Crystal  Space group  System  Functional  Result
thortveitite-type Mn2P2O7  C2/m  (110) surface, ending in 2 O over Mn, from the bulk band edges  r2SCAN+U  ionization potential (IP) 6.35 eV
Ni5Pt2  C2/m  (31-1) surface, ending in Ni5Pt2 over Ni5Pt2  r2SCAN meta-GGA  surface energy γ 1.88 J/m²